Simulation summary

monoclinic hafnia, La_Hf-Va_O complex, charge +2, spin 1/2, on the O site with 3 Hf at a mean 2.08 Å, about C1 symmetry, nucleus: O with 3 Hf at 2.13 to 2.59 Å and 1 O at 2.39 Å, with the most spin; r²SCAN on HSE06 geometries; eQV_zz/h at the ¹⁷O nucleus -9.48 MHz; Voronoi atomic spin population ρ 0.630 electrons
alpha-quartz silica (P3221), Ge_Si-Ge_Si complex, charge -1, spin 1/2, about C1 symmetry, nucleus: O with 2 Ge at 1.72 to 1.92 Å, 1.92 Å from the atom with the most spin; r²SCAN on HSE06 geometries (remark: this charge is never the stable one; the sign means little, as η is near 1); eQV_zz/h at the ¹⁷O nucleus 5.86 MHz